Calculated properties

With r2SCAN with semicore states, we obtain for an O atom (bonded to 2 In and 1 Ga at 1.89 to 2.16 Å) in a-InGaZnO₄ (low density, 5.53 g/cc) (defect-free, melt-quenched sample 7) (remark: such values missed their lab check; a learned potential made the glass) a nuclear quadrupole coupling constant C_Q of ¹⁷O of 5.55 MHz.